Calculations on defect chalcopyrite ZnGa<sub>2</sub>S<sub>4</sub> with r2SCAN meta-GGA yield a C11 of 74.9 GPa, a C12 of 35.9 GPa, a C13 of 40.1 GPa, a C33 of 81.7 GPa, a C44 of 44.8 GPa and a C66 of 44.3 GPa.